{"formula": "non-crystalline HfO2 with 6.7 surface OH groups per square nanometer", "case": "reaction [C4H9S]* + HfI4 → I* + [C4H9S]HfI3 at a full inhibitor layer of butanethiol (bound by BuSH + OH* → C4H9S* + H2O; 3.3 per nm²), less one molecule per cell,, A = 1.19 nm² per cell", "xc": "r2SCAN+rVV10", "remark": "not checked against measurements; from a constrained structure, not a true saddle; one patch of a glass that a learned potential made", "ΔETS (vs. separated reactants) [eV]": -1.46, "energy barrier with respect to the adsorbed state [eV]": 0.13}
{"formula": "non-crystalline SiO2 with 4.1 surface OH groups per square nanometer", "case": "reaction O-[C4H12NSi]* + HfCp(OMe)3 → O-Hf(C5H5)(OMe)2* + [C4H12NSi]OMe (HfCp(OMe)3 = (cyclopentadienyl)trimethoxohafnium) at a full inhibitor layer of bis(dimethylamino)dimethylsilane (bound by SiMe2(NMe2)2 + H* → SiC4H12N* + C2H7N; 2.1 per nm²), less one molecule per cell,, A = 1.45 nm² per cell", "xc": "HSE06-D3(BJ)//r2SCAN+rVV10", "remark": "not checked against measurements; from a constrained structure, not a true saddle; one patch of a glass that a learned potential made; the reference layer relaxed to a lower form; the slab has a lower form", "ΔETS (vs. separated reactants) [eV]": 0.79, "energy barrier with respect to the adsorbed state [eV]": 1.74}
{"formula": "amorphous Si3N4 with 4.3 NH2 and 4.3 NH per nm²", "case": "reaction Ru(chd)(CO)3 → RuC9H8O3(NH2)* (in which the surface's Si-N bond parts, with what it took from the surface in brackets; Ru(chd)(CO)3 = tricarbonyl(1,3-cyclohexadiene)ruthenium) at a full inhibitor layer of acetylacetone (enol) (bound by Hacac + NH2* → C5H7O2* + NH3; 3.4 per nm²), less one molecule per cell,, 1.16 nm² cell", "xc": "optB88-vdW//r2SCAN+rVV10", "remark": "not checked against measurements; a lower path may exist; its edge-sharing tetrahedra may be unusually reactive; one patch of a glass that a learned potential made; the slab has a lower form", "ΔETS (vs. separated reactants) [eV]": 0.79, "energy barrier with respect to the adsorbed state [eV]": 1.77, "change in transition-state energy due to the inhibitor (inhibited − uninhibited, most favorable site on each) [eV]": 0.00}
{"formula": "bare Ru(0001) slab", "case": "reaction HfCp(NMe2)3 → C11H22HfN3* + H* (by C-H scission; HfCp(NMe2)3 = (cyclopentadienyl)tris(dimethylamido)hafnium) at a full inhibitor layer of butanoic acid (bound by nPrCOOH → C4H7O2* + ½ H2; 6.3 per nm²), less one molecule per cell,, A = 1.57 nm² per cell", "xc": "rev-vdW-DF2//r2SCAN+rVV10", "remark": "not checked against measurements; from a constrained structure, not a true saddle", "ΔETS (vs. separated reactants) [eV]": 4.98, "energy barrier with respect to the adsorbed state [eV]": 5.49, "change in transition-state energy due to the inhibitor (inhibited − uninhibited, most favorable site on each) [eV]": 7.31}
{"formula": "bare Mo(110) slab", "case": "reaction Hf(NMe2)4 → C8H23HfN4* + H* (by C-H scission; Hf(NMe2)4 = tetrakis(dimethylamido)hafnium) at a full inhibitor layer of ethanol (bound by EtOH → C2H5O* + ½ H2; 5.9 per nm²), A = 1.54 nm² per cell", "xc": "optB88-vdW//r2SCAN+rVV10", "remark": "not checked against measurements; an unconfirmed saddle", "ΔETS (vs. separated reactants) [eV]": 1.02, "energy barrier with respect to the adsorbed state [eV]": 1.89, "change in transition-state energy due to the inhibitor (inhibited − uninhibited, most favorable site on each) [eV]": 3.80}
{"formula": "bare Cu(111) slab", "case": "reaction Hf(NMe2)4 → Hf(NMe2)3* + NMe2* (Hf(NMe2)4 = tetrakis(dimethylamido)hafnium) at a full inhibitor layer of 1-hexyne (bound by BuCCH → C6H9* + ½ H2; 6.1 per nm²), less one molecule per cell,, A = 1.48 nm² per cell", "xc": "rev-vdW-DF2//r2SCAN+rVV10", "remark": "not checked against measurements; a surface atom is drawn up, over an unknown barrier; from a constrained structure, not a true saddle; its electronic state is in doubt; the inhibitors move aside, over an unknown barrier", "ΔETS (vs. separated reactants) [eV]": 3.50, "energy barrier with respect to the adsorbed state [eV]": 4.20}
{"formula": "clean TiN(100) surface", "case": "reaction TiCl4 → TiCl3* + Cl* at a full inhibitor layer of butanethiol (bound by BuSH → C4H9S* + ½ H2; 5.6 per nm²), A = 1.78 nm² per cell", "xc": "optB88-vdW//r2SCAN+rVV10", "remark": "not checked against measurements; from a constrained structure, not a true saddle; the inhibitors move aside, over an unknown barrier; the reference layer relaxed to a lower form; the top may be a constrained point on the way into the layer", "ΔETS (vs. separated reactants) [eV]": 2.22, "change in transition-state energy due to the inhibitor (inhibited − uninhibited, most favorable site on each) [eV]": 5.02}
{"formula": "bare W(110) slab", "case": "reaction HfCp(NMe2)3 → Hf(C5H5)(NMe2)2* + NMe2* (HfCp(NMe2)3 = (cyclopentadienyl)tris(dimethylamido)hafnium) at a full inhibitor layer of thiophene (bound by thiophene → C4H4S*; 2.7 per nm²), A = 1.48 nm² per cell", "xc": "optB88-vdW//r2SCAN+rVV10", "remark": "not checked against measurements; other bonds change too", "ΔETS (vs. separated reactants) [eV]": 0.20, "energy barrier with respect to the adsorbed state [eV]": 1.34, "change in transition-state energy due to the inhibitor (inhibited − uninhibited, most favorable site on each) [eV]": 2.43, "final-state energy with products adsorbed, relative to reactants at infinite separation [eV]": -0.94}
{"formula": "non-crystalline Al2O3 with 7.2 surface OH groups per square nanometer", "case": "reaction O-H* + MoCl5 → O-MoCl4* + HCl at a full inhibitor layer of pivalic acid (bound by tBuCOOH + OH* → C5H9O2* + H2O; 3.6 per nm²), less one molecule per cell,, A = 1.11 nm² per cell", "xc": "optB88-vdW//r2SCAN+rVV10", "remark": "not checked against measurements; from a constrained structure, not a true saddle; one patch of a glass that a learned potential made; the slab has a lower form; the true top may be higher", "ΔETS (vs. separated reactants) [eV]": 0.11, "energy barrier with respect to the adsorbed state [eV]": 1.13, "change in transition-state energy due to the inhibitor (inhibited − uninhibited, most favorable site on each) [eV]": 1.34}
{"formula": "amorphous HfSiO4", "case": "reaction Hf-O + HCl → Hf-Cl + H-O of one molecule with one Hf-O bond, at one 2.16 Å bond picked as typical, with the attacked Hf bonded to 7 O, and the leaving O to 1 Si and 2 Hf at angles of 91° and 137° to the bond", "xc": "rev-vdW-DF2 on r2SCAN+rVV10 geometries", "remark": "barely checked against measurements; a learned potential made the glass; probably about 0.2 eV too low, to judge by coupled cluster on molecules; the search is unsure in glasses with a metal; the attacked bond doesn't fully break", "transition-state energy relative to the gas-phase molecule and pristine glass [eV]": 0.57, "E_act with respect to the molecule's most favorable state next to the bond [eV]": 0.41}